Relaxed structures from a DFT study of the reaction O-Mg(EtCp)* + O3 → O-Mg(EtCpO3)* (oxidant's insertion; following O-H* + Mg(EtCp)2 → O-Mg(EtCp)* + EtCpH; the grafted Mg is bonded to one O and one OH of the surface) on α-cristobalite SiO2(101) with 4.9 single silanols per nm²

They can include metastable forms and reference structures, such as a clean host or a free molecule. Learned potentials proposed many of the starting structures, and made any amorphous part.

A slab (C7H24MgO67Si32), relaxed in r2SCAN+rVV10 with the first 40 atoms held:
131
Lattice="12.8567 0 0 -2.0524 12.6918 0 0 0 27.5" pbc="T T F"
H 7.08 2.814 6
H 3.353 5.987 6
H -0.375 9.16 6
H 8.755 12.333 6
H 1.73 0.184 6.474
H 10.859 3.357 6.474
H 7.132 6.53 6.474
H 3.405 9.703 6.474
O 5.86 1.102 7.332
O 2.133 4.275 7.332
O 11.262 7.448 7.332
O 7.535 10.621 7.332
Si 6.589 2.542 7.355
Si 2.862 5.715 7.355
Si -0.866 8.888 7.355
Si 8.264 12.061 7.355
Si 2.254 0.294 7.843
O 9.266 0.518 7.774
Si 11.383 3.467 7.843
O 5.539 3.691 7.774
Si 7.656 6.64 7.843
O 1.812 6.864 7.774
Si 3.929 9.813 7.843
O 10.942 10.037 7.774
O 0 2.816 7.898
O 9.129 5.989 7.898
O 5.402 9.162 7.898
O 1.675 12.335 7.898
Si 5.232 0.017 8.345
O 2.383 1.84 8.29
Si 1.505 3.19 8.345
O 11.512 5.013 8.29
Si 10.634 6.363 8.345
O 7.785 8.186 8.29
Si 6.907 9.536 8.345
O 4.058 11.358 8.29
O 7.806 2.577 8.414
O 4.078 5.75 8.414
O 0.351 8.923 8.414
O 9.48 12.096 8.414
Si 9.101 1.719 8.846
O 10.408 2.669 8.868
Si 5.378 4.891 8.852
O 6.679 5.849 8.864
Si 1.651 8.067 8.857
O 2.957 9.017 8.863
Si 10.778 11.239 8.857
O -0.775 12.192 8.863
O 5.287 0.681 9.809
O 1.537 3.792 9.843
O 10.66 6.991 9.832
O 6.923 10.174 9.83
O 8.857 1.141 10.337
O 5.194 4.303 10.344
O 1.469 7.52 10.369
O 10.559 10.692 10.361
O 1.746 11.658 11.093
Si 4.559 0.387 11.212
O 9.234 5.298 11.244
O 5.51 8.472 11.246
O 0.056 2.174 11.31
Si 0.896 3.561 11.304
Si 10.017 6.717 11.282
Si 6.281 9.891 11.275
O 3.55 1.592 11.551
O -0.09 4.802 11.619
O 8.989 7.915 11.637
O 5.24 11.075 11.652
Si 9.396 1.317 11.849
Si 5.673 4.489 11.879
Si 1.937 7.749 11.905
Si 11.066 10.876 11.892
O 10.848 0.654 12.003
O 7.154 3.889 12.11
O -0.314 10.266 12.062
O 3.407 7.126 12.159
O 5.729 0.394 12.35
O 9.53 2.869 12.268
O 5.773 6.053 12.266
O 2.053 9.311 12.299
Si 1.22 10.719 12.333
O -1.699 12.427 12.336
Si 12.356 1.105 12.399
O 2.05 3.53 12.436
Si 8.7 4.255 12.37
O 11.173 6.722 12.41
Si 4.966 7.442 12.384
O 7.446 9.926 12.396
Si 5.008 12.278 12.692
O 8.349 0.533 12.826
Si 3.385 2.666 12.763
O 4.636 3.694 12.822
Si -0.33 5.901 12.784
Si 8.769 9.061 12.759
O 10.041 10.05 12.843
O 0.894 6.963 12.865
O 1.51 11.51 13.677
O 8.914 4.92 13.843
O 5.217 8.112 13.85
O 12.445 1.705 13.897
H -0.388 2.657 14.046
H 3.11 0.922 14.086
O 3.283 1.872 14.166
H 9.805 4.838 14.206
O -0.56 5.084 14.16
H 6.136 8.094 14.152
O 8.398 8.377 14.193
O 4.655 11.606 14.196
H 8.815 7.535 14.405
H 5.375 11.097 14.589
Mg 2.809 11.045 14.94
H -0.325 5.519 15.024
H -0.332 9.315 14.951
H 2.058 8.141 15.171
H -0.575 11.817 15.276
H 10.808 10.941 15.691
C 2.209 8.924 15.901
C -0.247 9.777 15.942
C -1.006 11.097 15.974
O -0.067 6.472 16.336
H 4.403 8.823 16.31
C 1.199 9.875 16.3
C 3.469 9.352 16.424
H -0.711 9.06 16.629
O 1.173 6.332 16.782
H -0.999 11.54 16.971
C 1.836 10.845 17.078
C 3.238 10.511 17.176
O 1.622 7.333 17.424
H 1.362 11.684 17.565
H 3.969 11.049 17.764

A slab (C7H24MgO67Si32), relaxed in r2SCAN+rVV10 with the first 40 atoms held:
131
Lattice="12.8567 0 0 -2.0524 12.6918 0 0 0 27.5" pbc="T T F"
H 7.08 2.814 6
H 3.353 5.987 6
H -0.375 9.16 6
H 8.755 12.333 6
H 1.73 0.184 6.474
H 10.859 3.357 6.474
H 7.132 6.53 6.474
H 3.405 9.703 6.474
O 5.86 1.102 7.332
O 2.133 4.275 7.332
O 11.262 7.448 7.332
O 7.535 10.621 7.332
Si 6.589 2.542 7.355
Si 2.862 5.715 7.355
Si -0.866 8.888 7.355
Si 8.264 12.061 7.355
Si 2.254 0.294 7.843
O 9.266 0.518 7.774
Si 11.383 3.467 7.843
O 5.539 3.691 7.774
Si 7.656 6.64 7.843
O 1.812 6.864 7.774
Si 3.929 9.813 7.843
O 10.942 10.037 7.774
O 0 2.816 7.898
O 9.129 5.989 7.898
O 5.402 9.162 7.898
O 1.675 12.335 7.898
Si 5.232 0.017 8.345
O 2.383 1.84 8.29
Si 1.505 3.19 8.345
O 11.512 5.013 8.29
Si 10.634 6.363 8.345
O 7.785 8.186 8.29
Si 6.907 9.536 8.345
O 4.058 11.358 8.29
O 7.806 2.577 8.414
O 4.078 5.75 8.414
O 0.351 8.923 8.414
O 9.48 12.096 8.414
Si 9.104 1.72 8.849
O 10.407 2.673 8.866
Si 5.377 4.89 8.856
O 6.679 5.848 8.864
Si 1.653 8.07 8.853
O 2.957 9.021 8.861
Si 10.779 11.237 8.852
O -0.777 12.195 8.863
O 5.286 0.675 9.81
O 1.494 3.81 9.84
O 10.653 6.996 9.827
O 6.92 10.17 9.831
O 8.901 1.14 10.346
O 10.576 10.644 10.339
O 5.187 4.313 10.353
O 1.479 7.53 10.365
O 1.717 11.682 11.126
Si 4.548 0.401 11.211
O 9.184 5.334 11.241
O 0.035 2.201 11.322
Si 0.85 3.601 11.307
Si 9.979 6.746 11.266
O 5.497 8.486 11.261
Si 6.268 9.907 11.277
O 3.541 1.615 11.525
O 8.961 7.959 11.597
O 5.235 11.108 11.625
O -0.12 4.843 11.66
Si 9.399 1.348 11.872
Si 5.652 4.495 11.897
Si 1.946 7.775 11.897
Si 11.078 10.859 11.865
O 10.848 0.699 12.112
O 7.133 3.899 12.134
O -0.308 10.247 12.09
O 3.401 7.132 12.173
O -1.667 12.429 12.217
O 9.513 2.907 12.259
O 5.755 6.058 12.286
O 2.082 9.335 12.291
O 5.709 0.411 12.356
Si 12.388 1.096 12.402
O 2.031 3.578 12.415
Si 8.677 4.285 12.375
O 11.124 6.759 12.403
Si 4.96 7.454 12.404
O 7.429 9.954 12.404
Si 1.221 10.724 12.362
Si 3.341 2.682 12.731
Si 8.756 9.085 12.743
Si 4.999 12.297 12.682
O 8.329 0.566 12.823
O 4.616 3.675 12.828
Si -0.366 5.981 12.795
O 0.876 7.019 12.843
O 10.027 10.079 12.825
O 1.514 11.486 13.726
O 8.903 4.96 13.842
O 12.519 1.659 13.913
O 5.211 8.145 13.858
H 3.193 0.897 14.05
O 3.071 1.86 14.107
H 9.779 4.847 14.233
H 6.115 8.087 14.196
O 8.417 8.369 14.17
O 4.658 11.609 14.174
H 0.547 1.827 14.255
O -0.629 5.35 14.257
H 8.802 7.5 14.328
H 5.388 11.127 14.582
H 0.134 5.33 14.867
O 2.637 5.38 14.903
Mg 2.848 10.976 14.956
H -0.566 10.505 15.078
O 3.81 5.724 15.225
H 0.563 8.21 15.186
H 11.184 9.208 15.54
H 3.21 8.045 15.729
O 1.696 5.66 15.756
C -0.79 9.769 15.852
C 0.393 8.834 16.073
C 2.982 8.991 16.197
C 1.674 9.517 16.425
C 3.921 9.891 16.737
H 4.993 9.749 16.765
H -1.048 10.31 16.764
H 0.152 8.118 16.87
C 1.83 10.78 17.069
C 3.207 11.008 17.276
H 1.028 11.436 17.372
H 3.644 11.861 17.773

A slab (C7H24MgO64Si32), relaxed in r2SCAN+rVV10 with the first 40 atoms held:
128
Lattice="12.8567 0 0 -2.0524 12.6918 0 0 0 27.5" pbc="T T F"
H 7.08 2.814 6
H 3.353 5.987 6
H -0.375 9.16 6
H 8.755 12.333 6
H 1.73 0.184 6.474
H 10.859 3.357 6.474
H 7.132 6.53 6.474
H 3.405 9.703 6.474
O 5.86 1.102 7.332
O 2.133 4.275 7.332
O 11.262 7.448 7.332
O 7.535 10.621 7.332
Si 6.589 2.542 7.355
Si 2.862 5.715 7.355
Si -0.866 8.888 7.355
Si 8.264 12.061 7.355
Si 2.254 0.294 7.843
O 9.266 0.518 7.774
Si 11.383 3.467 7.843
O 5.539 3.691 7.774
Si 7.656 6.64 7.843
O 1.812 6.864 7.774
Si 3.929 9.813 7.843
O 10.942 10.037 7.774
O 0 2.816 7.898
O 9.129 5.989 7.898
O 5.402 9.162 7.898
O 1.675 12.335 7.898
Si 5.232 0.017 8.345
O 2.383 1.84 8.29
Si 1.505 3.19 8.345
O 11.512 5.013 8.29
Si 10.634 6.363 8.345
O 7.785 8.186 8.29
Si 6.907 9.536 8.345
O 4.058 11.358 8.29
O 7.806 2.577 8.414
O 4.078 5.75 8.414
O 0.351 8.923 8.414
O 9.48 12.096 8.414
Si 9.105 1.719 8.852
O 10.407 2.675 8.865
Si 5.376 4.889 8.855
O 6.678 5.847 8.864
Si 1.652 8.068 8.859
O 2.957 9.018 8.861
Si 10.779 11.238 8.852
O -0.777 12.194 8.863
O 5.286 0.681 9.806
O 1.518 3.822 9.831
O 10.647 6.999 9.827
O 6.909 10.173 9.83
O 5.183 4.297 10.347
O 10.564 10.662 10.345
O 8.919 1.143 10.354
O 1.47 7.535 10.375
O 1.726 11.678 11.114
Si 4.546 0.403 11.205
O 9.166 5.358 11.248
O 0.021 2.199 11.257
Si 0.848 3.594 11.278
Si 9.967 6.767 11.266
O 5.482 8.504 11.272
Si 6.254 9.925 11.279
O 3.529 1.618 11.504
O -0.134 4.831 11.616
O 8.96 7.986 11.597
O 5.225 11.128 11.631
Si 9.387 1.369 11.887
Si 5.629 4.493 11.893
Si 1.92 7.773 11.918
Si 11.065 10.879 11.871
O -0.32 10.275 12.084
O 10.844 0.751 12.172
O 7.113 3.913 12.154
O 3.382 7.148 12.191
O -1.684 12.451 12.232
O 5.704 0.437 12.349
O 9.492 2.933 12.257
O 5.722 6.059 12.263
O 2.039 9.333 12.314
Si 12.397 1.132 12.387
O 2.003 3.568 12.413
Si 8.656 4.31 12.383
O 11.122 6.784 12.398
Si 4.944 7.463 12.406
O 7.421 9.977 12.4
Si 1.211 10.743 12.364
Si 3.319 2.671 12.72
Si 8.745 9.11 12.746
Si 4.982 12.311 12.697
O 8.317 0.582 12.83
O 4.586 3.676 12.826
Si -0.391 5.955 12.756
O 0.856 6.977 12.848
O 10.018 10.101 12.835
O 1.506 11.536 13.707
O 8.891 4.983 13.849
O -0.216 1.783 13.86
O 5.217 8.111 13.872
H 3.201 0.867 14.025
O 3.023 1.825 14.077
H 0.693 1.729 14.188
H 9.8 4.949 14.179
O -0.738 5.242 14.18
H 6.137 8.11 14.171
O 8.391 8.395 14.168
O 4.618 11.633 14.18
H -0.303 4.408 14.385
H 8.795 7.541 14.355
H 5.33 11.159 14.628
H -0.025 9.341 14.817
Mg 2.791 10.955 14.977
H 2.97 7.961 15.454
H 0.304 7.849 15.663
C 0.215 8.93 15.807
C 2.805 8.876 16.005
C 1.541 9.456 16.285
H 10.98 8.815 16.361
H 4.874 9.455 16.612
C 3.816 9.678 16.601
C -0.945 9.233 16.748
H -1.093 10.308 16.863
C 1.777 10.634 17.041
C 3.18 10.771 17.241
H 1.023 11.307 17.421
H -0.766 8.813 17.74
H 3.665 11.54 17.824

A slab (C7H24MgO67Si32), relaxed in r2SCAN+rVV10 with the first 40 atoms held:
131
Lattice="12.8567 0 0 -2.0524 12.6918 0 0 0 27.5" pbc="T T F"
H 7.08 2.814 6
H 3.353 5.987 6
H -0.375 9.16 6
H 8.755 12.333 6
H 1.73 0.184 6.474
H 10.859 3.357 6.474
H 7.132 6.53 6.474
H 3.405 9.703 6.474
O 5.86 1.102 7.332
O 2.133 4.275 7.332
O 11.262 7.448 7.332
O 7.535 10.621 7.332
Si 6.589 2.542 7.355
Si 2.862 5.715 7.355
Si -0.866 8.888 7.355
Si 8.264 12.061 7.355
Si 2.254 0.294 7.843
O 9.266 0.518 7.774
Si 11.383 3.467 7.843
O 5.539 3.691 7.774
Si 7.656 6.64 7.843
O 1.812 6.864 7.774
Si 3.929 9.813 7.843
O 10.942 10.037 7.774
O 0 2.816 7.898
O 9.129 5.989 7.898
O 5.402 9.162 7.898
O 1.675 12.335 7.898
Si 5.232 0.017 8.345
O 2.383 1.84 8.29
Si 1.505 3.19 8.345
O 11.512 5.013 8.29
Si 10.634 6.363 8.345
O 7.785 8.186 8.29
Si 6.907 9.536 8.345
O 4.058 11.358 8.29
O 7.806 2.577 8.414
O 4.078 5.75 8.414
O 0.351 8.923 8.414
O 9.48 12.096 8.414
Si 9.107 1.719 8.849
Si 1.639 8.062 8.84
O 10.407 2.675 8.865
Si 5.378 4.897 8.864
O 6.681 5.85 8.863
O 2.954 9.006 8.869
Si 10.787 11.238 8.855
O -0.776 12.202 8.859
O 5.258 0.642 9.831
O 1.557 3.843 9.816
O 10.627 7.004 9.827
O 6.935 10.15 9.837
O 8.928 1.121 10.341
O 1.328 7.446 10.297
O 5.201 4.402 10.398
O 10.658 10.664 10.359
O 0.107 2.152 11.189
Si 0.879 3.573 11.248
Si 4.599 0.375 11.279
O 9.184 5.382 11.298
Si 9.991 6.786 11.293
O 5.474 8.505 11.282
Si 6.287 9.909 11.288
O 1.776 11.651 11.264
O 3.6 1.596 11.624
O -0.161 4.76 11.576
O 5.256 11.121 11.602
O 9.012 8.013 11.664
O 3.365 6.945 11.844
Si 1.889 7.61 11.796
Si 9.443 1.365 11.857
Si -1.695 10.884 11.889
Si 5.651 4.565 11.951
O 10.912 0.757 12.103
O 9.508 2.931 12.204
O 7.128 3.972 12.182
O 2.112 9.159 12.177
O -0.244 10.252 12.184
O -1.592 12.458 12.245
Si 12.464 1.127 12.345
Si 4.813 7.453 12.314
O 5.794 0.416 12.384
O 2.027 3.58 12.387
Si 8.688 4.31 12.414
O 5.709 6.122 12.446
O 11.185 6.773 12.384
O 7.432 9.94 12.421
Si 1.331 10.589 12.441
Si -0.385 5.866 12.738
Si 5.082 12.29 12.702
O 8.413 0.562 12.828
Si 3.346 2.72 12.762
O 0.912 6.837 12.826
Si 8.802 9.153 12.803
O 10.065 10.16 12.83
O 4.608 3.728 12.859
O 4.637 8.301 13.738
O -0.187 1.839 13.798
O 8.921 4.884 13.907
O 1.848 11.064 13.852
O -0.74 5.116 14.137
H 0.697 1.76 14.182
O 2.984 2.008 14.178
H 9.833 4.957 14.216
O 4.851 11.523 14.16
H -0.42 4.213 14.253
O 8.531 8.549 14.274
H 3.445 1.195 14.414
H 5.029 7.934 14.539
H -0.814 8.427 14.51
Mg 3.366 10.064 14.513
H 9.288 8.271 14.799
H 5.595 11.512 14.772
H 10.911 7.388 15.397
C -1.175 8.16 15.507
H 11.227 9.052 15.946
H 0.294 6.66 15.998
H 2.762 7.283 15.984
C 2.419 8.262 16.319
C -0.048 7.619 16.392
C 1.117 8.536 16.522
C 3.33 9.409 16.531
H 0.36 10.609 16.476
H 2.594 11.469 16.995
H 4.253 9.179 17.069
C 0.98 9.928 17.068
C 2.453 10.419 17.27
H -0.461 7.421 17.388
O 0.424 9.977 18.387
O 2.59 10.44 18.705
O 1.54 9.548 19.174

A slab (C7H24MgO67Si32), relaxed in r2SCAN+rVV10 with the first 40 atoms held:
131
Lattice="12.8567 0 0 -2.0524 12.6918 0 0 0 27.5" pbc="T T F"
H 7.08 2.814 6
H 3.353 5.987 6
H -0.375 9.16 6
H 8.755 12.333 6
H 1.73 0.184 6.474
H 10.859 3.357 6.474
H 7.132 6.53 6.474
H 3.405 9.703 6.474
O 5.86 1.102 7.332
O 2.133 4.275 7.332
O 11.262 7.448 7.332
O 7.535 10.621 7.332
Si 6.589 2.542 7.355
Si 2.862 5.715 7.355
Si -0.866 8.888 7.355
Si 8.264 12.061 7.355
Si 2.254 0.294 7.843
O 9.266 0.518 7.774
Si 11.383 3.467 7.843
O 5.539 3.691 7.774
Si 7.656 6.64 7.843
O 1.812 6.864 7.774
Si 3.929 9.813 7.843
O 10.942 10.037 7.774
O 0 2.816 7.898
O 9.129 5.989 7.898
O 5.402 9.162 7.898
O 1.675 12.335 7.898
Si 5.232 0.017 8.345
O 2.383 1.84 8.29
Si 1.505 3.19 8.345
O 11.512 5.013 8.29
Si 10.634 6.363 8.345
O 7.785 8.186 8.29
Si 6.907 9.536 8.345
O 4.058 11.358 8.29
O 7.806 2.577 8.414
O 4.078 5.75 8.414
O 0.351 8.923 8.414
O 9.48 12.096 8.414
Si 9.107 1.719 8.849
Si 1.639 8.062 8.84
O 10.407 2.675 8.865
Si 5.377 4.897 8.864
O 6.681 5.85 8.862
O 2.954 9.006 8.869
Si 10.787 11.238 8.855
O -0.776 12.202 8.859
O 5.259 0.643 9.831
O 1.556 3.843 9.816
O 10.627 7.004 9.827
O 6.936 10.147 9.838
O 8.928 1.122 10.341
O 1.328 7.445 10.297
O 5.199 4.402 10.398
O 10.657 10.664 10.359
O 0.111 2.149 11.188
Si 0.881 3.57 11.249
Si 4.601 0.373 11.279
O 9.187 5.379 11.297
Si 9.993 6.784 11.294
O 5.476 8.502 11.287
Si 6.289 9.907 11.289
O 1.781 11.648 11.263
O 3.6 1.591 11.624
O -0.16 4.755 11.58
O 5.258 11.119 11.601
O 9.013 8.009 11.668
O 3.366 6.942 11.842
Si 1.891 7.608 11.795
Si 9.445 1.364 11.857
Si -1.694 10.882 11.889
Si 5.651 4.561 11.951
O 10.914 0.756 12.1
O 9.51 2.929 12.206
O 7.129 3.969 12.176
O 2.114 9.156 12.176
O -0.241 10.25 12.179
O -1.59 12.456 12.247
Si 12.465 1.125 12.344
Si 4.814 7.45 12.316
O 5.797 0.415 12.383
O 2.03 3.577 12.387
Si 8.688 4.308 12.412
O 11.187 6.77 12.384
O 7.435 9.939 12.422
Si 1.333 10.587 12.439
O 5.707 6.117 12.45
Si -0.383 5.865 12.74
Si 5.084 12.287 12.702
O 8.416 0.559 12.828
Si 3.347 2.715 12.763
O 0.914 6.835 12.825
Si 8.805 9.152 12.805
O 10.068 10.158 12.83
O 4.611 3.721 12.859
O 4.636 8.299 13.741
O -0.187 1.839 13.796
O 8.914 4.882 13.906
O 1.847 11.062 13.851
O -0.736 5.119 14.142
H 0.696 1.759 14.183
O 2.985 2.003 14.179
H 9.823 4.959 14.22
O 4.852 11.52 14.158
H -0.419 4.214 14.257
O 8.537 8.551 14.278
H 3.444 1.189 14.413
H 5.007 7.922 14.547
H -0.799 8.438 14.493
Mg 3.365 10.062 14.516
H 9.297 8.291 14.808
H 5.593 11.508 14.773
H 10.919 7.41 15.382
C -1.164 8.179 15.489
H 11.242 9.076 15.923
H 0.299 6.676 15.992
H 2.768 7.291 15.992
C 2.427 8.273 16.321
C -0.042 7.638 16.381
C 1.124 8.553 16.514
C 3.34 9.418 16.536
H 0.373 10.628 16.468
H 2.608 11.48 16.995
H 4.26 9.186 17.076
C 0.988 9.944 17.061
C 2.463 10.431 17.271
H -0.461 7.444 17.376
O 0.427 9.992 18.378
O 2.593 10.452 18.706
O 1.541 9.56 19.169

A slab (C7H24MgO67Si32), relaxed in r2SCAN+rVV10 with the first 40 atoms held:
131
Lattice="12.8567 0 0 -2.0524 12.6918 0 0 0 27.5" pbc="T T F"
H 7.08 2.814 6
H 3.353 5.987 6
H -0.375 9.16 6
H 8.755 12.333 6
H 1.73 0.184 6.474
H 10.859 3.357 6.474
H 7.132 6.53 6.474
H 3.405 9.703 6.474
O 5.86 1.102 7.332
O 2.133 4.275 7.332
O 11.262 7.448 7.332
O 7.535 10.621 7.332
Si 6.589 2.542 7.355
Si 2.862 5.715 7.355
Si -0.866 8.888 7.355
Si 8.264 12.061 7.355
Si 2.254 0.294 7.843
O 9.266 0.518 7.774
Si 11.383 3.467 7.843
O 5.539 3.691 7.774
Si 7.656 6.64 7.843
O 1.812 6.864 7.774
Si 3.929 9.813 7.843
O 10.942 10.037 7.774
O 0 2.816 7.898
O 9.129 5.989 7.898
O 5.402 9.162 7.898
O 1.675 12.335 7.898
Si 5.232 0.017 8.345
O 2.383 1.84 8.29
Si 1.505 3.19 8.345
O 11.512 5.013 8.29
Si 10.634 6.363 8.345
O 7.785 8.186 8.29
Si 6.907 9.536 8.345
O 4.058 11.358 8.29
O 7.806 2.577 8.414
O 4.078 5.75 8.414
O 0.351 8.923 8.414
O 9.48 12.096 8.414
Si 1.64 8.064 8.841
Si 9.106 1.718 8.85
O 10.407 2.674 8.865
Si 5.377 4.896 8.865
O 6.681 5.849 8.863
O 2.957 9.005 8.869
Si 10.786 11.239 8.854
O -0.776 12.201 8.86
O 5.272 0.656 9.822
O 1.565 3.835 9.818
O 10.626 6.994 9.833
O 6.935 10.14 9.841
O 8.922 1.119 10.342
O 1.329 7.475 10.31
O 5.195 4.399 10.397
O 10.642 10.667 10.358
O 0.111 2.127 11.175
Si 0.886 3.547 11.246
O 1.811 11.608 11.188
Si 4.609 0.348 11.259
O 9.202 5.354 11.305
Si 10.003 6.761 11.304
O 5.513 8.467 11.303
Si 6.306 9.883 11.297
O 3.585 1.543 11.617
O -0.157 4.732 11.571
O 5.255 11.076 11.62
O 9.02 7.981 11.69
O 3.373 6.949 11.834
Si 1.895 7.606 11.809
Si 9.437 1.344 11.861
Si -1.693 10.875 11.882
Si 5.644 4.534 11.952
O 10.91 0.737 12.093
O -0.232 10.249 12.136
O 9.503 2.905 12.23
O 7.127 3.95 12.166
O 2.117 9.148 12.245
Si 12.459 1.113 12.338
Si 4.822 7.429 12.328
O -1.593 12.444 12.26
O 5.802 0.392 12.365
O 2.03 3.539 12.389
Si 8.684 4.289 12.419
O 11.2 6.747 12.392
O 7.46 9.929 12.421
Si 1.335 10.602 12.4
O 5.693 6.083 12.475
Si -0.372 5.834 12.74
Si 5.079 12.257 12.705
O 8.415 0.524 12.83
Si 3.345 2.668 12.758
O 4.61 3.674 12.847
O 0.928 6.8 12.821
Si 8.822 9.135 12.818
O 10.092 10.132 12.836
O -0.201 1.844 13.784
O 4.629 8.274 13.754
O 1.843 11.16 13.783
O 8.892 4.869 13.912
O -0.715 5.064 14.131
H 0.678 1.761 14.179
O 2.997 1.941 14.17
H -0.444 4.14 14.205
H 9.797 4.958 14.236
O 4.828 11.494 14.164
H 3.403 1.083 14.344
O 8.545 8.549 14.295
H 5.045 7.915 14.546
Mg 3.291 10.048 14.463
H -0.922 8.623 14.584
H 5.543 11.529 14.807
H 9.283 8.334 14.874
H -0.257 7.143 15.262
C -0.569 8.156 15.518
H 2.165 7.411 15.767
H 0.158 11.024 15.912
C 0.63 8.879 16.03
H 10.362 7.359 16.138
C 1.899 8.422 16.072
C 11.115 8.07 16.5
C 2.902 9.432 16.463
C 0.582 10.272 16.583
H 10.646 9.041 16.669
H 2.381 11.583 16.792
C 2.054 10.568 17.039
H 3.686 9.095 17.143
H 11.447 7.705 17.473
O -0.171 10.401 17.8
O 1.951 10.602 18.474
O 0.737 9.849 18.755

A slab (C7H24MgO67Si32), relaxed in r2SCAN+rVV10 with the first 40 atoms held:
131
Lattice="12.8567 0 0 -2.0524 12.6918 0 0 0 27.5" pbc="T T F"
H 7.08 2.814 6
H 3.353 5.987 6
H -0.375 9.16 6
H 8.755 12.333 6
H 1.73 0.184 6.474
H 10.859 3.357 6.474
H 7.132 6.53 6.474
H 3.405 9.703 6.474
O 5.86 1.102 7.332
O 2.133 4.275 7.332
O 11.262 7.448 7.332
O 7.535 10.621 7.332
Si 6.589 2.542 7.355
Si 2.862 5.715 7.355
Si -0.866 8.888 7.355
Si 8.264 12.061 7.355
Si 2.254 0.294 7.843
O 9.266 0.518 7.774
Si 11.383 3.467 7.843
O 5.539 3.691 7.774
Si 7.656 6.64 7.843
O 1.812 6.864 7.774
Si 3.929 9.813 7.843
O 10.942 10.037 7.774
O 0 2.816 7.898
O 9.129 5.989 7.898
O 5.402 9.162 7.898
O 1.675 12.335 7.898
Si 5.232 0.017 8.345
O 2.383 1.84 8.29
Si 1.505 3.19 8.345
O 11.512 5.013 8.29
Si 10.634 6.363 8.345
O 7.785 8.186 8.29
Si 6.907 9.536 8.345
O 4.058 11.358 8.29
O 7.806 2.577 8.414
O 4.078 5.75 8.414
O 0.351 8.923 8.414
O 9.48 12.096 8.414
Si 1.637 8.059 8.833
Si 9.107 1.721 8.851
O 10.409 2.675 8.865
Si 5.378 4.899 8.865
O 6.684 5.848 8.862
O 2.951 9.005 8.869
Si 10.787 11.236 8.861
O -0.777 12.203 8.859
O 5.248 0.626 9.841
O 1.535 3.84 9.82
O 10.654 7.014 9.818
O 6.943 10.158 9.835
O 1.307 7.388 10.259
O 8.923 1.159 10.359
O 5.2 4.419 10.405
O 10.667 10.656 10.365
O 0.124 2.13 11.209
O 9.215 5.343 11.233
O 5.468 8.503 11.237
Si 4.588 0.381 11.295
Si 0.869 3.565 11.257
Si 9.997 6.763 11.262
Si 6.29 9.9 11.282
O 1.732 11.679 11.307
O 3.622 1.628 11.639
O -0.191 4.731 11.608
O 8.975 7.96 11.615
O 5.264 11.114 11.61
Si 1.878 7.588 11.745
O 3.356 6.935 11.807
Si 9.427 1.383 11.883
Si -1.718 10.856 11.912
Si 5.641 4.612 11.958
O 10.898 0.783 12.124
O 2.078 9.148 12.057
O 7.122 4.026 12.195
O -0.261 10.25 12.236
O 9.476 2.94 12.287
Si 4.784 7.491 12.299
O -1.636 12.429 12.277
O 5.783 0.395 12.405
Si 12.456 1.118 12.369
O 2.026 3.6 12.387
Si 8.685 4.344 12.4
O 11.166 6.768 12.379
O 7.431 9.908 12.424
Si 1.329 10.558 12.442
O 5.697 6.165 12.453
Si -0.397 5.872 12.741
Si 5.077 12.276 12.711
O 8.4 0.558 12.838
Si 3.351 2.757 12.769
O 0.904 6.834 12.794
Si 8.788 9.076 12.78
O 10.031 10.106 12.821
O 4.607 3.768 12.871
O 4.584 8.359 13.686
O -0.188 1.828 13.82
O 8.938 5.045 13.848
O 1.907 10.945 13.859
H 0.703 1.765 14.191
O 2.976 2.063 14.192
H 9.846 5.029 14.182
O -0.755 5.187 14.172
O 8.596 8.382 14.227
O 4.876 11.515 14.183
H 8.622 7.421 14.277
H -0.367 4.328 14.372
H 3.508 1.326 14.508
H 5.024 8.016 14.546
Mg 3.437 10.015 14.543
H 5.673 11.467 14.723
H 1.868 7.946 14.854
H 3.644 6.204 15.454
H -0.269 8.837 15.775
C 1.659 7.868 15.931
H 1.238 6.866 16.064
H 6.247 6.909 16.16
C 5.312 7.448 16.227
H 1.031 9.935 16.214
C 3.976 6.776 16.331
C 0.65 8.922 16.359
C 5.169 8.773 16.524
C 3.798 9.225 16.559
H 6.02 9.442 16.643
C 2.978 7.943 16.688
H 3.553 10.014 17.271
H 0.399 8.798 17.413
O 3.952 5.91 17.482
O 2.7 6.256 18.126
O 2.757 7.694 18.091
